Simulation summary

Cd$_3$HgTe$_4$ (#160), selenium atom occupying a tellurium lattice site (SeTe) (site 1 of 4), 1/16 substitution
functional: SevenNet-l3i5 (machine-learned potential)
substitution energy: -0.20 eV

PbZnS$_2$ (#186), gallium atom occupying a lead lattice site (GaPb), 1/8 substitution
functional: LDA
remark: doubtful: it includes the strain energy of another functional's geometry
substitution energy: 0.06 eV

Hg$_2$SeTe (#160), zinc atom occupying a mercury lattice site (ZnHg) (next to 1 Se and 3 Te), 1/14 substitution
functional: PET-OMAD-S (machine-learned potential)
substitution energy: -0.71 eV

TiMoP$_2$ (#44), arsenic atom occupying a phosphorus lattice site (AsP) (next to 4 Mo and 2 Ti), 1/18 substitution
functional: GGA-PBEsol
substitution energy: 0.76 eV

CdTiCl6, Hf substituting for Ti in a sheet, 1 in 4
functional: LDA
remark: doubtful: it includes the strain energy of another functional's geometry
substitution energy: -1.55 eV

GeSi$_9$ (#160), phosphorus atom occupying a silicon lattice site (PSi) (site 9 of 9), 1/36 substitution
functional: r²SCAN
remark: doubtful: it includes the strain energy of another functional's geometry
substitution energy: 0.26 eV

Si, substitutional germanium dopant (GeSi), 1/54 substitution
functional: SevenNet-l3i5 (machine-learned potential)
substitution energy: 0.04 eV

wurtzite GaP, indium atom occupying a gallium lattice site (InGa), 1/18 substitution
functional: GGA-PBEsol
substitution energy: 0.57 eV

ZrTiSi$_2$Ge$_2$ (#3), scandium atom occupying a zirconium lattice site (ScZr) (next to 6 Ge and 4 Si), 1/4 substitution
functional: PET-MAD-S 1.6 (machine-learned potential)
substitution energy: 0.46 eV

TiHfCN (#160), boron atom occupying a carbon lattice site (BC), 1/7 substitution
functional: GGA-PBEsol
substitution energy: 1.01 eV

dyscrasite (Ag$_3$Sb) (#25), zinc atom occupying a silver lattice site (ZnAg) (site 3 of 3), 1/24 substitution
functional: r²SCAN
remark: doubtful: it includes the strain energy of another functional's geometry
substitution energy: 0.07 eV

Hf2SnSiO8 (I-4m2), Ga substituting for Si, 1 in 4
functional: GGA-PBEsol
remark: doubtful: it includes the strain energy of another functional's geometry
substitution energy: 5.47 eV